crystal  space group  system  theory  result
Pd₂AsTe₃  P3̄m1, trigonal  -  rev-vdW-DF2  average DOS within approximately ±0.4 eV of the Fermi level 0.463 states/eV per atom
FeNiAg₂  P4mm, tetragonal  -  PET-OMat-S (machine-learned potential)  shear modulus (VRH average) 38.07 GPa; Young's modulus (Voigt–Reuss–Hill average) 102.6 GPa; single-crystal elastic constant C11 168.9 GPa; single-crystal elastic constant C12 68.30 GPa; single-crystal elastic constant C13 98.21 GPa; single-crystal elastic constant C33 139.9 GPa
HfMnCoPt  Pmmm, orthorhombic  +1% biaxial strain in the (001) plane  PBEsol+DMFT  calculated band-gap energy 0.00 eV
2H-vanadium ditelluride  -  on the lattice of TaTe2  rVV10  magnetization M 0.33 μ_B/atom